DFT results

formula	system	method	r_min(N–N bond) [Å]	N-N bond length (max.) [Å]
gaseous benzotriazole⁺	doublet, cation of: benzotriazole	ωB97X-D3(BJ)	1.245	1.424